DFT results

PBE gives $\mathrm{P_{B}}^{×}$ (4-fold site) in B$_{2}$NP (space group P3m1, no. 156) (supercell size: 36 atoms) (remark: doubtful) a net μ$_{spin}$ per cell of 0.206 μ_B and a largest atomic spin magnetic moment of 0.016 μ_B.